Computed values

Calculations on the gas-phase reaction Zr(NEt2)4 + NH3 → Zr(NH2)(NEt2)3 + HNEt2 with PBE0-D3(BJ) (remark: not checked against measurements) yield a reaction enthalpy ΔHr at T = 298 K of 0.8 kJ mol⁻¹ and a molar reaction entropy Δ_rS_m at 298 K and 1 bar of 44 J/(mol K).
Calculations on (cyclopentadienyl)tris(dimethylamido)hafnium adsorbed on a full inhibitor layer of thiophene (bound by thiophene → C4H4S*; 2.7 per nm²) on bare W(110) (1.48 nm² cell) with r2SCAN+rVV10 (remark: not checked against measurements) yield a non-dissociative adsorption energy (negative if bound) of -1.03 eV.
Calculations on the reaction [C4H9S]* + Ru(EtCp)2 → EtCp* + [C4H9S]Ru(EtCp)* (Ru(EtCp)2 = bis(ethylcyclopentadienyl)ruthenium) at a full inhibitor layer of butanethiol (bound by BuSH + OH* → C4H9S* + H2O; 3.0 per nm²), less one molecule per cell, on hydroxylated m-ZrO2(-111), bridging OH coverage 4.5 nm⁻² (10 Pa gas pressure, 1.33 nm² cell) with transition-state theory on rev-vdW-DF2//r2SCAN+rVV10 (remark: not checked against measurements; from a constrained structure, not a true saddle; the product can fall back, so it assumes a further step that takes 1 s; the separated products may be too high; with estimated vibrations) yield a log10(net TOF / s⁻¹) at 150 °C, without competing reactions of -23.9, a log10(net TOF / s⁻¹) at 250 °C, without competing reactions of -22.2 and a log10(net TOF / s⁻¹) at 350 °C, without competing reactions of -21.0.
Calculations on an In atom (bonded to 6 O; 3.73 Å from the defect) at an O vacancy (charge +2; the missing O was bonded to 2 In and 2 Zn; nearest metals Zn at 1.8 Å, In at 2.3 Å, Zn at 2.9 Å, In at 2.9 Å and Zn at 3.2 Å) in amorphous InGaZnO_x (In/Ga/Zn molar ratio 2/1/2) with LAK on r2SCAN geometries (remark: such values missed their lab check, which had only other elements; a learned potential made the glass) yield a ¹¹⁵In C_Q of 222 MHz.
With r2SCAN+rVV10, we obtain for the etch step (*Si)GeH2F + H2O(g) → *SiH + GeH2F(OH)(g) (H2O breaking the last Ge-Si back bond) on Si(111) with a single hydrogen atom chemisorbed on each first-layer silicon atom (simulation cell of 1.15 nm²) a Ge-O distance at the transition state (a bond that the reaction forms) of 1.93 Å, a Si-H distance at the transition state (a bond that the reaction forms) of 2.00 Å, a scissile O–H bond length in the transition structure of 1.11 Å, a scissile Ge–Si bond length in the transition structure of 3.13 Å and a lower limit for the imaginary reaction-coordinate frequency of the activated complex of 469 cm⁻¹.
With RPBE//rev-vdW-DF2, we obtain for the Langmuir–Hinshelwood step MoCl4* + Si* → MoCl3* + SiCl* on the (110) surface of Mo precovered with 10.7 Si per nm² (in-plane cell area 1.12 nm²) (remark: an adsorbed state may be short-lived; the saddle has no imaginary mode on a rigid slab; the surface itself rearranges; a lower minimum lies just before the saddle) a reaction barrier referenced to the separately adsorbed reactants of 0.50 eV.
Calculations on the gas-phase reaction Sc(MeCp)3 + H2O → Sc(MeCp)2(OH) + MeCpH with ωB97M(2)//PBE0-D3(BJ) (remark: not checked against measurements) yield a reaction enthalpy ΔHr at T = 298 K of -38.1 kJ mol⁻¹.
With RPBE//rev-vdW-DF2, we obtain for adsorbed MoCl5 on silicon-terminated MoSi2(10-11) (hexagonal polymorph) (remark: the same calculation in rev-vdW-DF2 missed its lab check on binding energies; the surface itself rearranges) an adsorption Gibbs free energy ΔG_ads(T, p) at T = 200 °C and p = 10 Pa, harmonic approximation of 0.38 eV, an adsorption Gibbs free energy ΔG_ads(T, p) at T = 300 °C and p = 10 Pa, harmonic approximation of 0.68 eV and an adsorption Gibbs free energy ΔG_ads(T, p) at T = 400 °C and p = 10 Pa, harmonic approximation of 0.98 eV.
With RPBE//r2SCAN+rVV10, we obtain for the etch step *Al + *NH2 + HF(g) + HF(g) → *Al-F + HF(g) + NH3(g) (HF turning NH2 into NH3, with a second HF as the proton's relay) on AlN(10-10) with each topmost Al capped by one NH2 and each topmost N by one H (simulation cell of 0.93 nm²) (remark: not checked against measurements; a higher saddle may lie on the way; the saddle covers only a later part of the step) an activation energy relative to the start of the reaction path of 0.70 eV, an E(TS) − E(separated reactants) of -0.48 eV and an overall energy barrier (largest increase from any state to a subsequent one, including desorption) of 0.70 eV.
With r2SCAN meta-GGA, we obtain for polar orthorhombic (Pca21) ZrO2 with Ga on 3.12% of the cation sites and Nb on 3.12% of the cation sites (stress-free, one quasi-random Zr30GaNbO64 cell, lowest unconstrained path found for polarization reversal in 32 formula units) (remark: not checked against measurements) a ferroelectric switching barrier of 19.8 meV per formula unit.
Calculations on a Zn atom (bonded to 4 O; to 5 O without the defect; 2.67 Å from the defect) at an O vacancy (charge 0; the missing O was bonded to 2 Ga and 1 Zn; nearest metals Ga at 2.3 Å, Zn at 2.7 Å, Ga at 3.1 Å, Ga at 3.2 Å and Zn at 3.5 Å) in a-InGaZnO4 with r2SCAN meta-GGA (remark: such values missed their lab check; a learned potential made the glass; includes a lasting rearrangement of the glass) yield a zinc-67 quadrupolar coupling C_Q of -26.2 MHz and an EFG asymmetry parameter η of 0.55.
Calculations on the Σ5 (310)[001] symmetric tilt grain boundary in β-Sn with r2SCAN meta-GGA (remark: r2SCAN puts another bulk phase lower; a lower structure may exist; may depend on the cell's size; the boundary is a wide layer) yield a minimum Sn-Sn distance of 2.93 Å.
With optB88-vdW//rev-vdW-DF2, we obtain for CH3NCH adsorbed on Al/Ni-terminated NiAl(110) (remark: the same calculation in rev-vdW-DF2 missed its lab check) a formation energy relative to CH4(g), NH3(g) and H2(g) of 2.11 eV.
With DFT (PBEsol), we obtain for V2B3 (Cmcm) (r2SCAN structure, axes c < a < b) an average Fermi velocity of 4.26 ×10⁵ m/s.
With harmonic transition-state theory on rev-vdW-DF2, we obtain for cyclo[CH2CH2CHCHCH2CHCHCH]* + O* → cyclo[CH2CHCHCH2CHCHCHCH]* + OH* on Cu(111) (remark: this method missed its lab check on barriers) a log10 of the forward reaction rate per site in s⁻¹ at unit coverages and 200 °C of 8.4, a log10 of the forward reaction rate per site in s⁻¹ at unit coverages and 300 °C of 9.2, a log10 of the forward reaction rate per site in s⁻¹ at unit coverages and 400 °C of 9.8 and a base-10 logarithm of the per-site reverse rate constant in s⁻¹ at 300 °C and unit coverages of 6.6.
With r2SCAN ΔSCF on r2SCAN+rVV10 geometries, we obtain for a surface O atom (bonded to Si, and to Hf of the adsorbate; 0.4 Å below the adsorbate-free surface's top heavy atom) beside the adsorbed product of the step O-H* + HfCp(NMe2)3 → O-Hf(NMe2)3* + CpH on OH-terminated α-cristobalite SiO2(101) bearing 4.9 single Si–OH groups per square nanometer (θ = 0.61 nm⁻²) (remark: its lab check passed, but had no case like this; the product may have lower forms) an O 1s BE (vs. E_vac of the adsorbate-free surface, one-point calibration to experiment) of 536.38 eV, an O 1s chemical shift referenced to the substrate's own O 1s line of -1.59 eV, an initial-state contribution to the O 1s core-level shift relative to the substrate peak of -0.93 eV and a screening component of the substrate-referenced oxygen 1s binding-energy shift of -0.66 eV.
Calculations on substitutional N_O defect at the (110) 180° domain wall of Pca2_1 Hf0.5Zr0.5O2 (with the tetragonal pattern reversed and the polar layers in register, cations ordered in planes that alternate along c, charge -1, defect at (0.25, 0.25, 0.25) of the non-polar parent's cell, 4-fold O site, one defect per 74 Å² of wall, wall moving with oxygen crossing the cation plane) with PBEsol on r2SCAN+rVV10 geometries (remark: not checked against measurements; depends on the cell's width) yield a ΔE‡ for motion of the undefected domain wall, same area of wall of 0.256 eV.
Calculations on the aqueous cleavage of the Si-O bond of SiF3-OSi(OH)2F (a cluster model of SiO2) by OH⁻ (3 further explicit waters, etchant at 1 mol/L, associative path) with PBE0-D3(BJ)/SMD//B3LYP-D4 (remark: this method missed its lab check) yield a Gibbs free energy of association of the separated reactants into the reactant complex at 25 °C of -35.3 kJ mol⁻¹, a G_rel of the 1st intermediate (adduct, T = 25 °C, referenced to separated reactants) of -35.9 kJ mol⁻¹, a G_rel of the 2nd TS (2 H transfers, T = 25 °C, zero at isolated reactants) of -40.1 kJ mol⁻¹, a free energy of intermediate 2 (an adduct) with respect to the isolated reactants at 25 °C of -91.1 kJ mol⁻¹, a Gibbs energy ΔG of transition state 3 (silicon–oxygen bond formation) at 25 °C with respect to the reactants at infinite separation of -48.1 kJ mol⁻¹ and a free energy of adduct intermediate IM3 with respect to the isolated reactants at 25 °C of -57.2 kJ mol⁻¹.
With RPBE, we obtain for Co at the Mo(110)/β-Si3N4(0001) coincidence interface (1 solute per 1.05 nm², 15:2 surface unit cell match, twist angle 19.5°, Si3N4 strain 3.6% and 1.5%) (remark: the same calculation in r2SCAN missed its lab check; an idealized interface, with no sites tried inside the Si3N4) a free-surface minus interface segregation energy per solute atom (Rice-Wang, negative = embrittling), with the solute on the Mo fracture surface of 0.79 eV.
Calculations on the step in which adsorbed CH2C(CH2)CHO and adsorbed O react to give adsorbed CH2C(CH2)CO and adsorbed OH on Ru(0001) with optB88-vdW//rev-vdW-DF2 (remark: not checked against measurements) yield a reaction energy with each species adsorbed separately of 0.61 eV.
With ωB97M-V//ωB97X-D3(BJ), we obtain for the gas-phase dissociation InH3(NCMe)⁺ (in loosely held pieces) → InH2(NCMe)⁺ + H (NCMe: acetonitrile) (remark: not checked against measurements) a 0 K dissociation energy of 0.03 eV.
With HSE06 ΔSCF on r2SCAN+rVV10 geometries, we obtain for a surface Zn atom (bonded to 3 O, and to Cl of the adsorbate; level with the adsorbate-free surface's top heavy atom; one of 2 alike) beside the adsorbed product of the step MoO2Cl2 → MoO2Cl* + Cl* on ZnO(10-10) (wurtzite, clean surface) (θ = 0.75 nm⁻²) (remark: its lab check passed, but had no case like this; its calibration, in a metal, may not carry over; the product may have lower forms) a Zn 2p3/2 BE (vs. E_vac of the adsorbate-free surface, one-point calibration to experiment) of 1027.07 eV.
With r2SCAN+rVV10, we obtain for perovskite-phase CaTiO3 ((001) film clamped to the lattice of SrRuO3, space group Pmn21) (remark: not checked against measurements) an average Ca–ligand bond length of 2.490 Å, a min. Ca bond length of 2.303 Å, an effective coordination number of Ca of 7.6, a maximum displacement d_max of Ca from its ideal site of 0.28 Å, an average Ti–ligand bond length of 1.942 Å and a min. Ti bond length of 1.874 Å.
Calculations on wurtzite-structure GaN with 16.7% of its cation sites occupied by Sc ((0001) thin film under 0% biaxial strain, one quasirandom Ga40Sc8N48 supercell) with r2SCAN meta-GGA (remark: the same calculation in r2SCAN+rVV10 missed its lab check) yield an optical dielectric constant normal to the c-axis of 5.58 and an ε∞ (E ∥ c) of 5.73.